monoclinic HfO2 (No. 14), interstitial N atom neighboring a Ta-on-Hf substitution, lowest formation energy configuration for each q by DFT-HSE06 (remark: the pair may not be bound; not checked against measurements) => defect relaxation volume in charge state +3 at EF = E_VBM 1.8 Å3, V_rel (q = +3, EF = CBM) 1.9 Å3